First-principles data

ordered Mg0.25Zn0.75Te (P3m1, trigonal) by PET-OMAD-S+D3(BJ) (machine-learned potential) => V/N 28.2 A^3/atom
FeVTa6 (I4/mmm, tetragonal) by r2SCAN => V/N 16.4 A^3/atom
HfTl2Cl4IBr (Cm, monoclinic) by PET-OMat-S (machine-learned potential) (remark: doubtful: it relaxed to a cell whose proportions differ from the given one's by over 8%) => V/N 35.2 A^3/atom
ordered CsI0.5Br1.5 (Cm, monoclinic) by HSE06 => V/N 51.7 A^3/atom
YHOS (P21/m, monoclinic) by HSE06 => V/N 15.4 A^3/atom
ZnSr2O2I2 (I4/mmm, tetragonal) by rVV10 => V/N 23.9 A^3/atom
Bi2AuAg2K2Fr (C2/m, monoclinic) by PET-MAD-S 1.6 (machine-learned potential) => V/N 34.8 A^3/atom
SnAgNaBeSe4 (I-4, tetragonal) by r2SCAN => V/N 25.2 A^3/atom
CdAtCl (C2, monoclinic) by PET-MAD-S 1.6 (machine-learned potential) => V/N 39.2 A^3/atom
TaCo4Al5 (P4/mmm) by MACE-MPA-0 (machine-learned potential) => V/N 12.6 A^3/atom
RuMnTiZr (F-43m, cubic) by PBEsol => V/N 14.8 A^3/atom
Pb2ZnHgTe4 (P2/m) by PET-MAD-S 1.6 (machine-learned potential) => V/N 30.3 A^3/atom
Lu6AsS4 (Cmcm, orthorhombic) by HSE06 => V/N 20.8 A^3/atom
ordered ScZrSe1.5S1.5 (Pm, monoclinic) by PBEsol => V/N 22.1 A^3/atom
In2AlPdRh2Zr3 (Amm2, orthorhombic) by HSE06 => V/N 18.4 A^3/atom
SnZn4Cu5 (P4/mmm, tetragonal) by HSE06 => V/N 14.1 A^3/atom
Ni3Sr2 (Immm, orthorhombic) by PET-OMat-S (machine-learned potential) => V/N 20.5 A^3/atom
SrNiSnSi (Pm) by PBEsol => V/N 20.8 A^3/atom
In4GaBP6 (Cm, monoclinic) by PBEsol => V/N 21.8 A^3/atom
PtRhScMg (P-42m, tetragonal) by PBEsol => V/N 15.8 A^3/atom
Ir5Nb3 (Amm2, orthorhombic) by MS1 => V/N 15.1 A^3/atom
GaCuOS (P21/c, monoclinic) by SevenNet-0 (machine-learned potential) (remark: doubtful: it relaxed to a cell whose proportions differ from the given one's by over 8%) => V/N 17.1 A^3/atom
GaZn2AgS4 (I-42m, tetragonal) by PET-MAD-S 1.6 (machine-learned potential) => V/N 20.5 A^3/atom
SnHgCu2Se2S2 (Fmm2, orthorhombic) by r2SCAN => V/N 23.0 A^3/atom